defect chalcopyrite HgGa2Se4 (space group I-4) was studied in r2SCAN+rVV10, where its formation energy equals -0.60 eV/atom.